Simulation summary

With scalar-relativistic r²SCAN, we obtain for an isolated pair of neutral Kr and Hf atoms (lowest electronic state found, spin-unrestricted) a net number of unpaired spins (0.8 Å apart) of 0.00, a net number of unpaired spins (0.9 Å apart) of 0.00, a net number of unpaired spins (1 Å apart) of 0.00, a net number of unpaired spins (1.1 Å apart) of 2, a net number of unpaired spins (2.6 Å apart) of 2 and a net number of unpaired spins (2.8 Å apart) of 2.